Simulation summary

An In atom (bonded to 5 O; 3.57 Å from the defect) at an O vacancy (charge 0; the missing O was bonded to 1 In and 2 Ga; nearest metals Ga at 1.4 Å, In at 1.9 Å, Ga at 2.2 Å, In at 3.6 Å and Ga at 3.7 Å) in amorphous In-Ga oxide (In:Ga = 1:1) was studied in LAK on r2SCAN geometries (remark: such values missed their lab check, which had only other elements; a learned potential made the glass), where its ¹¹⁵In C_Q equals -250 MHz. An In atom (bonded to 6 O at 2.12 to 2.32 Å) in amorphous In-Ga-Zn-O (In:Ga:Zn = 3:1:1) (defect-free, quenched sample 5) was studied in HSE06 on r2SCAN geometries (remark: such values missed their lab check, which had only other elements; a learned potential made the glass), where its ¹¹⁵In C_Q equals 132 MHz.